First-principles data

At the PET-OMAD-S (machine-learned potential) level, orthorhombic NiAl3 (Pmmm, No. 47) (remark: without LO-TO splitting) shows a highest zone-center phonon frequency of 411 cm-1.